Cr2Co21B6 (Fm-3m) / r2SCAN meta-GGA / magnetic moment at the Cr site: -2.50 Bohr magnetons / magnetic moment at the B site: -0.08 Bohr magnetons